Simulation summary

formula  symmetry  case  theory  remark  result
cinnabar (HgS)  -  -  PET-OMat-S+D3(BJ) (machine-learned potential)  -  lowest optical phonon at the zone centre (negative if imaginary) 37.80 cm⁻¹
Zn2BiNbN4  Pm  -  PET-OMAD-S (machine-learned potential)  -  lowest optical phonon at the zone centre (negative if imaginary) 72.01 cm⁻¹
Cs2SnGeCl6  P4/m  -  MACE-MPA-0 (machine-learned potential)  -  lowest optical phonon at the zone centre (negative if imaginary) -163.3 cm⁻¹
CsBiF6  R-3  under biaxial strain of +1% in the (0001) plane, other dimensions fixed  DFT-PBE  -  lowest optical phonon at the zone centre (negative if imaginary) 36.06 cm⁻¹; mean electronic relative permittivity 2.167; long-wavelength refractive index (mean over directions) 1.472; birefringence (extraordinary less ordinary index) 0.014
Sb2Te3  R-3m  8 GPa  PBE+D3  -  lowest optical phonon at the zone centre (negative if imaginary) 73.49 cm⁻¹
InAlSb2  P-4m2  -1% uniaxial strain parallel to [100]  PET-MAD-S 1.6 (machine-learned potential)  -  lowest optical phonon at the zone centre (negative if imaginary) 47.61 cm⁻¹
CuAu-ordered Ga2SbAs  P-4m2  -  PET-OMAD-S+D3(BJ) (machine-learned potential)  -  lowest optical phonon at the zone centre (negative if imaginary) 65.16 cm⁻¹
BiPSTe2  R3m  -  PBE+D3(BJ)  -  lowest optical phonon at the zone centre (negative if imaginary) 25.89 cm⁻¹
LiCoF4  P21/c  -3% uniaxial strain parallel to [100]  DFT-PBE  not the ground state  lowest optical phonon at the zone centre (negative if imaginary) 73.81 cm⁻¹
CuFeOTe  P3m1  -  CHGNet 0.3.0 (machine-learned potential)  not the ground state  lowest optical phonon at the zone centre (negative if imaginary) 39.22 cm⁻¹
In3AlSbAs3  Pmm2  -  PET-MAD-S 1.6 (machine-learned potential)  -  lowest optical phonon at the zone centre (negative if imaginary) 49.74 cm⁻¹
Cd6HgSeTe6  Cm  -  Stillinger-Weber (force field)  -  lowest optical phonon at the zone centre (negative if imaginary) 43.17 cm⁻¹
hexagonal La2O3  P-3m1  under biaxial strain of +3% in the (0001) plane, other dimensions fixed  PET-OMat-S+D3(BJ) (machine-learned potential)  -  lowest optical phonon at the zone centre (negative if imaginary) 93.36 cm⁻¹
MgZnTe2  P3m1  (0001) biaxial strain, ε = -0.8%  DFT-PBEsol  -  lowest optical phonon at the zone centre (negative if imaginary) 37.02 cm⁻¹
BeCu3O4  P3m1  -  SevenNet-l3i5 (machine-learned potential)  -  lowest optical phonon at the zone centre (negative if imaginary) 29.07 cm⁻¹
HfTi3Si3Ge  Pm  -  PET-OMAD-S (machine-learned potential)  -  lowest optical phonon at the zone centre (negative if imaginary) 120.5 cm⁻¹
RhNi2Fe3  P3m1  -  PET-OMat-S (machine-learned potential)  -  lowest optical phonon at the zone centre (negative if imaginary) 130.2 cm⁻¹
B19 TiPd  -  -  DFT (LDA)  -  lowest optical phonon at the zone centre (negative if imaginary) 84.89 cm⁻¹
MoSi2C3  P3m1  -  PET-MAD-S 1.6 (machine-learned potential)  -  lowest optical phonon at the zone centre (negative if imaginary) 142.9 cm⁻¹
AuIn  P4/mmm  -  revPBE+D3(BJ)  -  lowest optical phonon at the zone centre (negative if imaginary) 69.39 cm⁻¹
B20 RuGe  P213  -  DFT-PBE  -  lowest optical phonon at the zone centre (negative if imaginary) 114.0 cm⁻¹
RuNiAl2  P4/mmm  -1.5% uniaxial strain along [100]  PET-OMat-S (machine-learned potential)  -  lowest optical phonon at the zone centre (negative if imaginary) 163.0 cm⁻¹
half-Heusler ZrNiSn  F-43m  (001) biaxial strain, ε = +2%  DFT (LDA)  -  lowest optical phonon at the zone centre (negative if imaginary) 186.3 cm⁻¹
CdZnSnO4  Pmma  -  DFT-r2SCAN  -  lowest optical phonon at the zone centre (negative if imaginary) 43.68 cm⁻¹